First-principles data

When the reaction OctPO3H2 → C8H18O3P* + H* (by C-H scission; OctPO3H2 = octylphosphonic acid) on clean Cu(111) surface (1.48 nm² of surface per supercell) is calculated with r2SCAN+rVV10 (remark: crowded by its periodic images), the dTS(C–H) of the bond cleaved in the reaction is 1.83 Å and the lower bound on the imaginary frequency along the reaction coordinate at the transition state is 731 cm-1.